| Formula | Symmetry | System | Functional | Remark | Result |
|---|---|---|---|---|---|
| ordered Ba0.75Ca0.25O | Cmmm | - | PBE0 | - | calculated smallest direct gap 3.925 eV |
| Na2LiAu3C6 (sodium lithium gold carbide) | R32 | - | DSH | - | calculated smallest direct gap 3.960 eV; median energy of the optical transitions 7.324 eV |
| Li2Cd2PSb | R3m | - | DFT-HSE06 | - | calculated smallest direct gap 0.449 eV |
| Te3Se4 | C2/m | - | r²SCAN+D3(BJ) | doubtful: the gap is so narrow that the bands may be crossed or inverted | calculated smallest direct gap 0.206 eV |
| ZnCdSn4O6 (zinc cadmium tin oxide) | Pm | - | GAM | - | calculated smallest direct gap 1.296 eV |
| Sn3Pb3STe5 | Cm | - | DFT-HSE06 | - | calculated smallest direct gap 0.610 eV |
| Bi2YS4Cl | C2/m | at 1 GPa | DFT-HSE06 | - | calculated smallest direct gap 2.790 eV |
| potassium hexafluoroaluminate | I4/m | using the Rb3AlF6 cell parameters | evGW@r²SCAN | - | calculated smallest direct gap 11.35 eV |